Calculated properties

optB86b-vdW on r²SCAN geometries gives a Pd dopant on a N site in zirconium nitride (ZrN) (Fm$\bar{3}$m, cubic) (Δμ$_{i}$ ≤ 0 and vacancy E$_{f}$ ≥ 0 as the only bounds on the rich limits, no limits from other compounds) (remark: not checked against measurements) a defect formation energy of dissolved Pd, Zr-rich chemical potentials, bulk Pd reference of 2.52 eV and a defect formation energy of dissolved Pd, N-rich chemical potentials, bulk Pd reference of 5.34 eV. r²SCAN molecular dynamics predicts that the recoil ejection of H from the surface of H-covered Si(110) (one H on each first-layer Si) after incorporating 4.8 HF units per nm² of surface (one trajectory with 4.338 eV imparted along the outward normal to H lying 0.05 Å below the uppermost atom and held to the surface by 1 H-Si bond, 1.25 nm² surface cell at 0 K) has a largest force drawing H back toward the surface of 2.85 eV/Å, a vertical distance risen by H at the point of strongest force of 0.89 Å, an emission angle with respect to the normal at the moment the hydrogen escapes the surface of 46 degrees, a kinetic energy of H parallel to the surface at the moment of escape of 0.24 eV, an instantaneous kinetic energy of the substrate atoms as the H breaks clear of 0.08 eV and a max atomic displacement (slab atoms, at the time of H escape) of 0.20 Å.